Simulation summary

Calculations on an O atom (bonded to C and Hf; one of 4 alike) of intact adsorbed Hf(OEt)4 on SiO2 (amorphous, 4.1 surface OH per nm²) (surface coverage 0.34 nm⁻²) with r2SCAN+rVV10 (remark: one small patch, and a learned potential made the glass; the surface is metastable, as it has a lower form; at best metastable, as a reacted form is lower) yield an interatomic distance between bonded O and C atoms of 1.40 Å, an interatomic distance between bonded O and Hf atoms of 1.91 Å and a z − z(top heavy atom of the adsorbate-free surface) of 1.8 Å.
Calculations on an O atom (in C7H5CoO2; bonded to C, and to 2 Hf of the surface) of reacted CoCp(CO)2 (turned into C7H7CoNO2 (with NH2 from the slab, on Hf)) on aminated (001) surface of monoclinic HfO2 with 3.8 bridging NH2 and 3.8 bridging OH groups per nm² (surface coverage 0.95 nm⁻²) with r2SCAN+rVV10 (remark: the surface is metastable, as it has a lower form; other products may be lower) yield an interatomic distance between bonded O and C atoms of 1.31 Å, a smallest r(O–Hf) to a substrate atom of 2.20 Å, a d_max(O–Hf) to the surface of 2.27 Å and a z − z(top heavy atom of the adsorbate-free surface) of -0.1 Å.